crystal & symmetry & system & theory & remark & result \\
\hline
Ag$_{2}$ScF$_{5}$ & Immm & at p = 1.5 GPa & HSE12s & - & calculated band gap E$_{g}$ 3.9 eV \\
HgAlSeI & P3m1 & lattice parameters set to HgAlTeI values & r2SCAN meta-GGA & - & calculated band gap E$_{g}$ 1.0 eV \\
AgGa3As2Se2 & P-4m2 & - & r2SCAN meta-GGA & - & elastic stiffness c13 49.89 GPa; elastic stiffness c33 96.99 GPa; elastic stiffness c44 28.90 GPa; Voigt-Reuss-Hill Poisson ratio ν$_{VRH}$ 0.310; aggregate compressional wave velocity V$_{P}$ 4.328 km s⁻¹; polycrystalline transverse sound velocity 2.271 km s⁻¹ \\
Y$_{2}$MoO$_{2}$ & I4/mmm & - & DFT (PBEsol) & not the ground state & DOS within ~0.2 eV of E$_{F}$ 0.445 states/eV per atom; shear modulus (VRH average) 36.50 GPa; E$_{Hill}$ 95.35 GPa; elastic stiffness c11 137.2 GPa; elastic stiffness c12 85.77 GPa; elastic stiffness c13 54.95 GPa \\